1. AsBi3Se2 (#15): r2SCAN+rVV10 average Bader volume of Bi 26.9 Å³, average Bader volume of As 26.6 Å³, average Bader volume of Se 28.3 Å³
2. As4Ca2Na4Sn (#9): r2SCAN+rVV10 average Bader volume of Na 10.8 Å³, average Bader volume of Ca 15.3 Å³, average Bader volume of Sn 22.4 Å³, average Bader volume of As 46.9 Å³
3. Ca3Cd2Tl (#65): r2SCAN meta-GGA average Bader volume of Ca 15.8 Å³, average Bader volume of Cd 39.0 Å³, average Bader volume of Tl 42.7 Å³
4. Ca2MgN2 (#14): r2SCAN meta-GGA average Bader volume of Ca 13.6 Å³, average Bader volume of Mg 5.6 Å³, average Bader volume of N 22.8 Å³
5. Zr2CuIn (P4/mmm): r2SCAN meta-GGA average Bader volume of Zr 17.0 Å³, average Bader volume of Cu 18.9 Å³, average Bader volume of In 25.0 Å³
6. FrKTe2 (#189): r2SCAN+rVV10 average Bader volume of Fr 46.4 Å³, average Bader volume of K 25.9 Å³, average Bader volume of Te 57.0 Å³
7. As4Mn5 (#36): r2SCAN meta-GGA average Bader volume of Mn 12.2 Å³, average Bader volume of As 23.6 Å³
8. Tl(H2S)(SH) (P-1): r2SCAN+rVV10 average Bader volume of Tl 34.0 Å³, average Bader volume of H 6.1 Å³, average Bader volume of S 28.4 Å³
9. Au4CuMg2Sn (#166): r2SCAN meta-GGA average Bader volume of Mg 5.6 Å³, average Bader volume of Cu 12.2 Å³, average Bader volume of Au 24.3 Å³, average Bader volume of Sn 19.9 Å³
10. ScRuIrIn (Pmmm): r2SCAN meta-GGA average Bader volume of Sc 9.6 Å³, average Bader volume of Ru 19.3 Å³, average Bader volume of Ir 21.8 Å³, average Bader volume of In 14.9 Å³
11. Sc5Mg24 (I-43m): r2SCAN meta-GGA average Bader volume of Sc 18.1 Å³, average Bader volume of Mg 21.4 Å³
12. As2Fr2InNa (#72): r2SCAN+rVV10 average Bader volume of Fr 44.0 Å³, average Bader volume of Na 10.2 Å³, average Bader volume of In 22.2 Å³, average Bader volume of As 41.2 Å³
13. LaNiAgSi2 (P4/nmm): r2SCAN meta-GGA average Bader volume of La 20.4 Å³, average Bader volume of Ni 14.9 Å³, average Bader volume of Ag 19.1 Å³, average Bader volume of Si 17.2 Å³
14. CaLaCrMoO6 (Pc): r2SCAN+U average Bader volume of Ca 11.6 Å³, average Bader volume of La 17.2 Å³, average Bader volume of Cr 7.5 Å³, average Bader volume of Mo 10.2 Å³, average Bader volume of O 12.2 Å³
15. FO2V (#57): r2SCAN+rVV10 average Bader volume of V 7.5 Å³, average Bader volume of O 15.8 Å³, average Bader volume of F 16.8 Å³
16. TiTaIrPt (I-4m2): r2SCAN meta-GGA average Bader volume of Ti 9.3 Å³, average Bader volume of Ta 13.4 Å³, average Bader volume of Ir 19.9 Å³, average Bader volume of Pt 19.4 Å³
17. AgMn2S4 (#227): r2SCAN meta-GGA average Bader volume of Ag 20.8 Å³, average Bader volume of Mn 9.9 Å³, average Bader volume of S 23.1 Å³
18. CaNi2Y (#38): r2SCAN meta-GGA average Bader volume of Ca 14.5 Å³, average Bader volume of Y 18.5 Å³, average Bader volume of Ni 25.2 Å³
19. AgBi2Mg5Rh2 (#127): r2SCAN meta-GGA average Bader volume of Mg 7.0 Å³, average Bader volume of Rh 31.9 Å³, average Bader volume of Ag 36.3 Å³, average Bader volume of Bi 34.5 Å³
20. BaCd2F7 (#139): r2SCAN meta-GGA average Bader volume of Ba 20.8 Å³, average Bader volume of Cd 13.5 Å³, average Bader volume of F 12.7 Å³
21. Mg3Ir3Ga2 (Immm): r2SCAN meta-GGA average Bader volume of Mg 5.1 Å³, average Bader volume of Ir 26.0 Å³, average Bader volume of Ga 13.4 Å³
22. Ag2AuF8 (#12): r2SCAN meta-GGA average Bader volume of Ag 15.9 Å³, average Bader volume of Au 12.3 Å³, average Bader volume of F 14.4 Å³
23. Rb2AgCl3 (Pnma): r2SCAN+rVV10 average Bader volume of Rb 26.9 Å³, average Bader volume of Ag 22.6 Å³, average Bader volume of Cl 32.9 Å³
24. Al3RuSi2Zr3 (#189): r2SCAN meta-GGA average Bader volume of Zr 14.8 Å³, average Bader volume of Ru 31.0 Å³, average Bader volume of Al 8.4 Å³, average Bader volume of Si 25.8 Å³